DFT results

Within harmonic transition-state theory on RPBE//rev-vdW-DF2, the elementary step Al(CH3CH(CH2)CH3)2* + RhF6* → Al(CH3CH(CH2)CH3)2F* + RhF5* on RhAl(110) with mixed Al/Rh termination (remark: further bonds break past the saddle) is found to have a lg(k_rev/s⁻¹) at 300 °C, site-normalised, unit coverages of -20.3. dissociation of adsorbed SiH3OC(CH3)(CHC(CH3)(O)) into adsorbed SiH2OC(CH3)(CHC(CH3)(O)) and an adsorbed H atom on the Ni/Si-terminated (111) surface of NiSi was studied in harmonic transition-state theory on rev-vdW-DF2 (remark: this method missed its lab check on barriers; the barrier may be too low, as DFT didn't follow the whole path), where its lg(k_rev/s⁻¹) at 300 °C, site-normalised, unit coverages equals 2.6 and its log10 of the reaction probability per incident gas molecule at 300 °C equals 0.0. Within harmonic transition-state theory on RPBE//rev-vdW-DF2, the reaction CuCl* → Cu* + Cl* on Al-terminated θ-CuAl2(001) precovered with 15.7 Al per nm² (1.46 nm² cell) (remark: the surface itself rearranges; an adsorbed state may be short-lived) is found to have a lg(k_rev/s⁻¹) at 300 °C, site-normalised, unit coverages of 6.8. Within harmonic transition-state theory on r2SCAN+rVV10//rev-vdW-DF2, the conversion of adsorbed Al(C2H5)3 and adsorbed TiBr4 into adsorbed Al(C2H5)3Br and adsorbed TiBr3 on Al-terminated Al3Ti(110) (remark: the same calculation in rev-vdW-DF2 missed its lab check on barriers; may include the slab's own magnetism; the program warned about an electronic state; the saddle is only one stage's, and another may be higher; DFT didn't follow the whole path; a reactant or product has no intact minimum) is found to have a lg(k_rev/s⁻¹) at 300 °C, site-normalised, unit coverages of 9.8. Within harmonic transition-state theory on optB88-vdW//rev-vdW-DF2, the conversion of adsorbed Al(CH3)2 and adsorbed TaBr5 into adsorbed Al(CH3)2Br and adsorbed TaBr4 on Al-terminated Al3Ta(110) (remark: the same calculation in rev-vdW-DF2 missed its lab check on barriers) is found to have a lg(k_rev/s⁻¹) at 300 °C, site-normalised, unit coverages of 0.6. Within harmonic transition-state theory on r2SCAN+rVV10//rev-vdW-DF2, the reaction TiCl4* + Si* → TiCl3* + SiCl* on Si-terminated C49-TiSi2(021) (axes a < c < b) (remark: the same calculation in rev-vdW-DF2 missed its lab check on barriers; the surface itself rearranges; the barrier may be too low, as DFT didn't follow the whole path; DFT didn't follow the whole path) is found to have a lg(k_rev/s⁻¹) at 300 °C, site-normalised, unit coverages of -1.4. the conversion of adsorbed NbI5 and adsorbed SiCl3 into adsorbed NbI4 and adsorbed SiCl3I on Si-terminated NbSi2(10-12) was studied in harmonic transition-state theory on rev-vdW-DF2 (remark: this method missed its lab check on barriers; the surface itself rearranges; further bonds break past the saddle), where its lg(k_rev/s⁻¹) at 300 °C, site-normalised, unit coverages equals 8.3. Within harmonic transition-state theory on optB88-vdW//rev-vdW-DF2, the reaction SiCH2CHCH2* → CH2CHCH2* + Si* on Ni-terminated δ-Ni2Si(100) (axes b < a < c) (remark: the same calculation in rev-vdW-DF2 missed its lab check on barriers; the surface itself rearranges) is found to have a lg(k_rev/s⁻¹) at 300 °C, site-normalised, unit coverages of 5.1. the reaction Ru(EtCp)(dmpd)* + O* → Ru(cyclo[C(CHCH3)CHCHCHCH])(dmpd)* + OH* on Ru(10-11) (dmpd: 2,4-dimethylpentadienyl) was studied in harmonic transition-state theory on r2SCAN+rVV10//rev-vdW-DF2 (remark: the same calculation in rev-vdW-DF2 missed its lab check on barriers; close to its periodic image, so may depend on the cell's size), where its lg(k_rev/s⁻¹) at 300 °C, site-normalised, unit coverages equals -24.3. the reaction SiBr3CH3* → SiBr3* + CH3* on Si-terminated tetragonal WSi2(112) was studied in harmonic transition-state theory on RPBE//rev-vdW-DF2, where its lg(k_rev/s⁻¹) at 300 °C, site-normalised, unit coverages equals -10.9 and its log10 of the reaction probability per incident gas molecule at 300 °C equals -19.9. the reaction ring-C6* → chain-C6* on Si-terminated CoSi2(111) (chain-C6: a chain of bare carbon atoms, ring-C6: a ring of bare carbon atoms) was studied in harmonic transition-state theory on RPBE//rev-vdW-DF2 (remark: the surface itself rearranges), where its log10 of the reverse rate constant in s⁻¹ at 300 °C equals -4.1. the reaction CH2OH* → CHOH* + H* on Si-terminated TaSi2(10-12) was studied in harmonic transition-state theory on RPBE//rev-vdW-DF2 (remark: the surface itself rearranges), where its lg(k_rev/s⁻¹) at 300 °C, site-normalised, unit coverages equals 9.0.